{"formula": "WMo", "sg": "P21/m", "case": "(001) surface, 5.2 Å film", "xc": "LDA", "vacuum work function [eV]": 4.42}
{"formula": "Mo4S2Se3Te3", "sg": "P3m1", "xc": "LDA", "calculated E_gap (HOMO-LUMO) [eV]": 0.051}
{"formula": "Ti5C2N3", "sg": "Immm", "case": "(010) surface, 6.4 Å film", "xc": "PBE", "vacuum work function [eV]": 3.33}
{"formula": "In4Ga2Se5S", "case": "neutral Ga-on-In antisite (site 2 of 4) in a sheet, 36-atom cell, from the pure elements", "xc": "PET-MAD-S 1.6 (machine-learned potential)", "formation enthalpy [eV]": -0.04}
{"formula": "Si2Sb3AsO14", "sg": "P3", "xc": "PBE", "effective mass of electrons [m_0]": 0.47}
{"formula": "wurtzite ZnSe", "sg": "P63mc", "case": "(11-20) surface, 7.9 Å film", "expt.": "ZnSe (F-43m): ionisation energy = 6.82 eV (vacuum-cleaved surface)", "xc": "PBE", "ionization potential (IP) [eV]": 5.83}
{"formula": "Mg₆SeS₅", "sg": "P31m, No. 157", "xc": "PBEsol", "effective mass of electrons [m_0]": 0.24}
{"formula": "δ′-NbN(101̄0) surface", "sg": "P6₃/mmc, No. 194", "case": "5.2 Å thick film", "expt.": "NbN (phase not stated): work function = 3.92 eV", "xc": "PBE", "vacuum work function [eV]": 3.52}
{"formula": "VSi5C6", "sg": "P-4m2", "case": "Sb substituting for Si (site 3 of 3), 20% Sb", "xc": "LDA", "density of states within about 0.4 eV of the Fermi energy [states/eV per atom]": 0.331}
{"formula": "Ba2SrTi3O9", "sg": "Cm", "case": "Fe substituting for Ti (site 3 of 3), 1 in 6", "xc": "PBE", "lattice parameter along the a axis [angstrom]": 9.905, "b-axis length [angstrom]": 5.624, "unit-cell parameter c [angstrom]": 6.970, "average distance from the dopant site to its 3 nearest neighbors [angstrom]": 1.867, "atomic volume change ΔΩ/Ω_0 [%]": -0.531}
{"formula": "PtSnSSe₃", "sg": "P3m1, No. 156", "xc": "r²SCAN", "density of states within about 0.4 eV of the Fermi energy [states/eV per atom]": 0.133}
{"formula": "GeSi₄C₄Sn", "sg": "P3m1, No. 156", "case": "neutral C vacancy (V_C) (site 3 of 4), 30 atoms/cell", "xc": "PBE", "density of states within about 0.4 eV of the Fermi energy [states/eV per atom]": 0.171}
{"formula": "Pb₂PF(112̄0) surface", "sg": "R3̄m, No. 166", "case": "6.2 Å thick film", "xc": "PBE", "vacuum work function [eV]": 4.23}
{"formula": "Hf₃CN₂", "sg": "P2/m, No. 10", "case": "S-for-N substitution (S_N) (site 2 of 3), site fraction 1/8", "xc": "r²SCAN", "ΔE_sub [eV]": 2.84}
{"formula": "HgCaSb(101̄0) surface", "sg": "P6̄2m, No. 189", "case": "13.8 Å thick film", "xc": "PBE+D3", "vacuum work function [eV]": 3.23}
{"formula": "SnTiPb₂O₆", "sg": "Fm3̄m, No. 225", "xc": "MACE-MPA-0 (machine-learned potential)", "volume [Å^3/atom]": 13.3}
{"formula": "ZnAl", "sg": "R-3m", "case": "Pb substituting for Al, 1 in 16", "xc": "WC", "density of states within about 0.4 eV of the Fermi energy [states/eV per atom]": 0.318}
{"formula": "Al₆As₅P(010) surface", "sg": "Cm, No. 8", "case": "18.1 Å thick film", "xc": "HSE06@PBE", "CBM depth below vacuum [eV]": 4.12}
{"formula": "PdCo₂Fe₃", "sg": "Cmmm, No. 65", "xc": "MACE-MPA-0 (machine-learned potential)", "remark": "doubtful: it relaxed to a cell whose proportions differ from the given one's by over 8%", "G_VRH [GPa]": 72.58, "E_VRH [GPa]": 193.4, "ν (Hill average)": 0.333, "polycrystalline longitudinal sound velocity [km s⁻¹]": 5.775, "isotropic aggregate V_S [km s⁻¹]": 2.893, "θ_D^el [K]": 416.2}
{"formula": "ordered In₀.₂Ga₀.₈P", "sg": "Imm2, No. 44", "case": "neutral In-on-Ga antisite (In_Ga) (site 2 of 2), 30 atoms/cell", "xc": "PBE", "average nearest-neighbor outward relaxation at the defect site [angstrom]": 0.135, "largest displacement of a host atom [angstrom]": 0.143}
{"formula": "LiPSe₂", "sg": "Cc, No. 9", "case": "at a (100) biaxial strain of +2.4%, indices referred to the ordered structure's axes", "xc": "HSE03", "calculated maximum bandgap in the neighbourhood of the Fermi energy [eV]": 1.619, "calculated E_gap (HOMO-LUMO) [eV]": 1.619}
{"formula": "ScLi₂SbS₄", "sg": "C2/m, No. 12", "xc": "PBEsol", "lattice parameter along the a axis [angstrom]": 12.26, "b-axis length [angstrom]": 3.740, "unit-cell parameter c [angstrom]": 6.586, "mass per unit volume [g cm⁻³]": 3.453, "mean distance to the closest neighbouring atom [angstrom]": 2.612, "average distance between Sb and its 6 nearest neighbours [angstrom]": 2.695}
{"formula": "3R-WS₂", "sg": "R3m, No. 160", "case": "two-dimensional crystal, 4-layer slab", "xc": "LDA", "remark": "doubtful", "CBM depth below vacuum [eV]": 4.19}
{"formula": "WNbS₂Se₂", "sg": "P3m1, No. 156", "case": "neutral W vacancy (V_W), 24 atoms/cell", "xc": "LDA", "density of states within about 0.4 eV of the Fermi energy [states/eV per atom]": 0.658}